Simulation summary

crystal  symmetry  theory  result
Ni1 Sb2 Te5  I4/mmm, #139  r2SCAN+rVV10  density 7.16 g/cm³; formation energy with respect to competing phases 224 meV/atom; atomisation energy per atom 2.83 eV/atom; total density of states (TDOS) at E_F 0.51 per eV per atom
In1 O4 Os1  I4₁md, #109  r²SCAN  density 8.63 g/cm³; formation energy with respect to competing phases 28 meV/atom; atomisation energy per atom 5.02 eV/atom
B2 Co3  Pmmn, #59  r²SCAN  density 7.93 g/cm³; formation energy with respect to competing phases 27 meV/atom; atomisation energy per atom 5.51 eV/atom; total density of states (TDOS) at E_F 0.43 per eV per atom
Bi1 Ga1 O5 Zr1  Cc, #9  r2SCAN+rVV10  density 6.82 g/cm³; formation energy with respect to competing phases 71 meV/atom; atomisation energy per atom 5.68 eV/atom